First-principles data

Formula	Symmetry	System	Functional	Remark	Result
Cr3Al4	I4/mmm	neutral Cr vacancy (V_{Cr}) (8-fold site), 35-atom supercell	DFT-PBEsol	-	electronic density of states near the Fermi level (within about 0.4 eV) 0.656 states/eV per atom; DOS spin polarization near EF -1.25 %; net magnetic moment of the simulation cell (spin only) 7.166 μB; largest on-site spin moment 1.713 μB
AlBiO4	Cmmm	-	MACE-MPA-0 (machine-learned potential)	-	heat of formation -1.83 eV per atom
wolframite-type MgMoO4	P2/c	Pd substituting for Mg, 1 in 4	DFT-HSE06	-	ΔE_sub 5.85 eV
InNiO3	R3c	(11-20) facet, 5.2 Å thick film	HISS	-	largest on-site spin moment 1.021 μB
RhZnSn	F-43m	-	DFT-PBEsol	-	heat of formation -0.30 eV per atom
LaY4Se5	R-3m	(11-20) facet, 8.1 Å thick film	HSEsol	-	theoretical electronic band gap 0.00 eV
Fe2TlS2	I4/mmm	(100) surface, 3.6 Å film	DFT-r2SCAN	doubtful	electronic density of states near the Fermi level (within about 0.2 eV) 0.869 states/eV per atom
Y6PtIn2	P-62m	Hf incorporated on the Y sublattice (Hf_{Y}) (14-fold site), substituted fraction x = 1/18	DFT-r2SCAN	-	unit-cell parameter a 8.629 angstrom; c-axis lattice parameter 3.907 angstrom; ⟨dNN⟩ (dopant site, 2-fold coordination) 2.626 angstrom; relative change in volume per atom -1.153 %
MgPtGa3	I4mm	(100) facet, 7.6 Å thick film	DFT-r2SCAN	-	mean distance to the closest neighbouring atom 2.524 angstrom; slab thickness d between the centres of the outermost atoms 7.695 angstrom; minimum distance between any two atoms 2.386 angstrom
TiPtCo2	P21/m	-	DFT-PBEsol	-	electronic density of states near the Fermi level (within about 0.4 eV) 1.022 states/eV per atom; DOS spin polarization near EF -35.06 %; largest on-site spin moment 1.063 μB
Sr2MnTeO6	I4/m	-	optPBE-vdW	not the ground state	largest on-site spin moment 4.369 μB
CsLaCdTe3	Cmcm	neutral Cd vacancy (V_{Cd}), 36-atom cell, μi = μi(pure element)	DFT-HSE06	-	formation energy 2.38 eV
Sc2Pt3Sn	P-3m1	-	DFT-r2SCAN	-	electronic density of states near the Fermi level (within about 0.4 eV) 0.454 states/eV per atom
Rh3Ga2S2	R-3m	-	PET-OMat-S (machine-learned potential)	-	bulk modulus 118 GPa
Y8SbAs3Te4	R-3m	neutral Te vacancy (site 1 of 2), 32-atom cell, from the pure elements	DFT-PBEsol	-	formation energy 3.46 eV
RbKPtTe2	Imm2	neutral Rb vacancy (V_{Rb}), 40-atom supercell	DFT-PBEsol	doubtful	net magnetic moment of the simulation cell (spin only) 0.252 μB; largest on-site spin moment 0.024 μB
AgCuHgGeSe4	I-4	In incorporated on the Hg sublattice (In_{Hg}), substituted fraction x = 1/4	DFT-r2SCAN	-	unit-cell parameter a 5.956 angstrom; c-axis lattice parameter 11.28 angstrom; ⟨dNN⟩ (dopant site, 4-fold coordination) 2.678 angstrom; relative change in volume per atom 0.706 %
TaFeGe	P63mc	(11-20) facet, 8.1 Å thick film	DFT-HSE06	-	net spin moment 0.83 μ_B/atom
Ag2BiSbF8	I4/mmm	-	WC	-	heat of formation -1.92 eV per atom
Hf2RuGe2	P4/mbm	(100) facet, 12.8 Å thick film	DFT-r2SCAN	-	surface energy σ 2.05 J m-2
CsMg2Cd2As3	Pmmm	Hg substituting for Cd, 1 in 8	DFT-HSE06	-	theoretical maximum gap around the Fermi energy 1.306 eV; theoretical HOMO-LUMO energy gap ΔEHL 1.306 eV
Ta2Mn3Si	P63/mmc	(10-10) facet, 4.2 Å thick film	PBEsol+DMFT	-	theoretical electronic band gap 0.00 eV
Pd6SnTe2	Cm	-	DFT-HSE06	-	electronic density of states near the Fermi level (within about 0.4 eV) 0.330 states/eV per atom
Co5Pt6Ni	Immm	neutral Pt vacancy (V_{Pt}) (next to 7 Co, 1 Ni and 4 Pt), 36-atom cell, μi = μi(pure element)	MACE-MPA-0 (machine-learned potential)	-	formation energy 1.88 eV